{"formula": "elpasolite Cs2KInF6", "sg": "Fm-3m", "xc": "DFT (PBE)", "cell volume per atom [Å³/atom]": 21.0}
{"formula": "cubic perovskite BaMoO3", "case": "+1% biaxial strain in the (110) plane", "xc": "DFT (PBEsol)", "remark": "doubtful: the k-mesh, or the interpolation on it, may be too coarse", "electronic DOS in a window of about ±0.2 eV centered on the Fermi energy [states/eV per atom]": 0.381}